Formula & Method & Remark & Radius of the largest interstitial hole, to the nearest nucleus [Å] \\
\hline
C11b MoSi2 grain boundary (asymmetric, 64°, planes (7 -5 10)/(3 -1 22)) & r²SCAN & - & 2.24 \\
hcp Hf (10-12)[1-210] symmetric tilt grain boundary & r²SCAN & - & 2.23 \\
asymmetric 64° GB in hcp Ru with (8 -9 1 12) of one grain parallel to (3 2 -5 -18) of the other & r²SCAN & - & 2.22 \\
asymmetric 52.2° grain boundary (5 -11 3)/(-5 -9 7) (Σ31) in fcc Rh & r²SCAN & - & 2.09 \\
Σ3 [1-10] asymmetric tilt grain boundary with (7 7 -11)/(-5 -5 13) boundary planes in fcc Cu & r²SCAN & a lower structure may exist & 1.91 \\
Σ5 (210)[001] symmetric tilt grain boundary in bcc Mo & r²SCAN & - & 2.07 \\
Σ29 symmetric tilt GB with boundary plane (423) and rotation axis [11-2] in face-centred cubic Al & r²SCAN & - & 2.31 \\
Σ3 [1-10] asymmetric tilt grain boundary with (110)/(114) boundary planes in fcc Ir & r²SCAN & - & 2.08 \\
the (10-11) twin boundary in WC-type MoP & r²SCAN & - & 2.07 \\
(201)[010] STGB in β-Sn & r²SCAN & r2SCAN puts another bulk phase lower; a lower structure may exist; may depend on the cell's size; the boundary is a wide layer & 2.62 \\
monoclinic HfO2 with a (111) twin boundary & r²SCAN & - & 2.18 \\
Σ41 (443)[1-10] symmetric tilt grain boundary in bcc W & r²SCAN & - & 2.20 \\
asymmetric 46.4° grain boundary (12 -11 5)/(16 -3 -5) (Σ29) in CsCl-type RuAl & r²SCAN & - & 2.18 \\
the Σ43 (335)[1-10] symmetric tilt grain boundary in rock-salt TaC & r²SCAN & - & 2.00 \\
the Σ51 (551)[1-10] symmetric tilt grain boundary in fcc Ag & r²SCAN & - & 2.28 \\
Σ5 (210)[001] symmetric tilt grain boundary in bcc Nb & r²SCAN & - & 2.18 \\